DFT results

## Hf(NEt2)4 adsorbed on bare W(110), associative (non-dissociative) adsorption at 0.67 nm⁻²
vdW-DF2 results
length of the shortest adsorbate-to-surface N-W bond: 2.52 Å